Simulation summary

formula  system  method  longest Cl-Si bond length within the adsorbate [Å]  Si-Si bond length within the adsorbate [Å]
Si2Cl6/iPr-dad-covered CoSi2(111) (Si-terminated, 0.7 iPr-dad/nm²)  1.49 nm² cell, iPr-dad: 1,4-diisopropyl-1,4-diazabutadiene  rev-vdW-DF2  2.06  2.34